{"formula": "SnGe₅Si₂", "sg": "P3m1, trigonal", "case": "-0.5% uniaxial deformation along [0001]", "xc": "PBEsol", "N(E) within ~0.2 eV of EF [states/eV per atom]": 0.095}
{"formula": "ReW₃Se₈", "sg": "Pmm2, orthorhombic", "xc": "rev-vdW-DF2", "cell volume per atom [A^3/atom]": 20.9}
{"formula": "Nb₂TaK₃O₉", "sg": "Cm, monoclinic", "case": "biaxial ε∥ = +3%, (001) plane", "xc": "PBEsol", "cell volume per atom [A^3/atom]": 13.3}
{"formula": "AlGaIr₄Be₂", "sg": "R-3m, rhombohedral", "case": "biaxial ε∥ = +0.8%, (0001) plane", "xc": "r2SCAN", "cell volume per atom [A^3/atom]": 12.5}